First-principles data

compound	space group	case	method	remark	result
Cl2 Cu1 F1 K1	I4/mcm	-	DFT (LDA)	-	density of states within about 0.2 eV of the Fermi level 0.222 states/eV per atom
NiAuSnBi	P3m1	(11-20) surface, 6.3 Å film	hybrid DFT (HSE06)	-	density of states within about 0.2 eV of the Fermi level 0.505 states/eV per atom
Ca₂Zn₃ intermetallic	Immm	(100)-oriented surface, slab thickness = 8.8 Å	HSEsol	-	density of states within about 0.2 eV of the Fermi level 0.504 states/eV per atom
Sc₅ZrIn₄ intermetallic	P4/mmm	(110)-oriented surface, slab thickness = 9.3 Å	HSE12s	doubtful: the cells may differ in a second way, such as a distortion that only some of them made, so their differences needn't come from the stated change	density of states within about 0.2 eV of the Fermi level 0.579 states/eV per atom
ruthenium boride (RuB)	Immm	(100)-oriented surface, slab thickness = 5.8 Å	r2SCAN+SOC	-	density of states within about 0.2 eV of the Fermi level 0.497 states/eV per atom
RuIr₄Co₃ intermetallic	P4/mmm	-	DFT (r2SCAN)	-	density of states within about 0.2 eV of the Fermi level 1.063 states/eV per atom; spin polarisation near the Fermi level -19.30 %; largest spin moment on one atom 2.061 μB
FePt₅Zn₄ intermetallic	P4/mmm	(101)-oriented surface, slab thickness = 11.1 Å	DFT (r2SCAN)	-	density of states within about 0.2 eV of the Fermi level 0.378 states/eV per atom; spin polarisation near the Fermi level -25.15 %; largest spin moment on one atom 3.405 μB
Mg₃IrAu₂ intermetallic	P4/mmm	-	optB86b-vdW	-	density of states within about 0.2 eV of the Fermi level 0.280 states/eV per atom
MoIr2	Cmcm	-	MS-B86bl	-	density of states within about 0.2 eV of the Fermi level 0.643 states/eV per atom
tin telluride (SnTe₂)	P3̄m1	(0001)-oriented surface, slab thickness = 17.1 Å	hybrid DFT (HSE06)	-	density of states within about 0.2 eV of the Fermi level 0.461 states/eV per atom
Nb₃Cr intermetallic	Fm3̄m	(110)-oriented surface, slab thickness = 4.5 Å	DFT (PBEsol)	-	density of states within about 0.2 eV of the Fermi level 1.517 states/eV per atom
lanthanum iron gallium germanide (La₃FeGa₃Ge₂)	P6̄2m	(101̄0)-oriented surface, slab thickness = 6.2 Å	r2SCAN+rVV10	-	density of states within about 0.2 eV of the Fermi level 1.000 states/eV per atom